{"compound": "CrGa2La3O9", "space_group": "P212121", "method": "DFT (r2SCAN)", "volume [Å³/atom]": 11.8}
{"compound": "LiCu4Ge", "space_group": "F-43m", "method": "DFT-PBEsol", "volume [Å³/atom]": 12.9}
{"compound": "InGaAs2", "space_group": "Pca21", "method": "hybrid DFT (HSE06)", "calculated least direct gap [eV]": 0.86, "calculated band gap with spin-orbit coupling [eV]": 0.75, "expt.": "Ga0.5In0.5As (alloy): band gap 0.8 eV (polycrystal, 100 K, direct, n = 5e16 to 2.5e18 cm-3, photoconductivity); Ga0.5In0.5As (alloy, F-43m): band gap 0.81 eV"}
{"compound": "TiPd8", "space_group": "I4/mmm", "method": "DFT (r2SCAN)", "formation energy [eV/atom]": -0.36}
{"compound": "O14Ru4Ta3 (101) surface", "space_group": "P42/mnm", "method": "DFT (r2SCAN)", "surface energy [J/m2]": 1.62}
{"compound": "phenakite-type Li2MoO4", "system": "neutral O vacancy (V_O)", "method": "DFT (r2SCAN)", "change of the net moment by a vacancy [μB]": 0.00}
{"compound": "O47Pb16SeTi12Zr4", "space_group": "I4mm", "method": "r²SCANh", "net magnetic moment [μB/atom]": 0.00}
{"compound": "CuO6Sr3", "space_group": "P21/c", "method": "r²SCAN+U+rVV10", "formation energy [eV/atom]": -2.08}
{"compound": "Pb4ScNb3O13", "space_group": "R3m", "method": "hybrid DFT (HSE06)", "calculated band gap [eV]": 2.74}
{"compound": "K2CuAs", "space_group": "Cmcm", "method": "hybrid DFT (HSE06)", "net magnetic moment [μB/atom]": 0.00}
{"compound": "ScAl19As20", "space_group": "P-4", "system": "(310) surface", "method": "DFT (r2SCAN)", "adsorption energy of whole H2 in r2SCAN [eV]": -0.24}
{"compound": "CuLi3O24Pr8Ta4", "space_group": "P-1", "method": "DFT (r2SCAN)", "volume [Å³/atom]": 12.9}
{"compound": "AsHfO5Tl", "space_group": "P41", "method": "hybrid DFT (HSE06)", "calculated band gap [eV]": 5.50}
{"compound": "CF2N2Sr2", "space_group": "P-3m1", "method": "r²SCAN+rVV10", "calculated least direct gap [eV]": 4.03}
{"compound": "As6Ir7Zn4", "space_group": "Im-3m", "method": "DFT (r2SCAN)", "volume [Å³/atom]": 15.4}
{"compound": "CdMgTe4Zn2", "space_group": "I-42m", "method": "r²SCAN+rVV10", "net magnetic moment [μB/atom]": 0.00}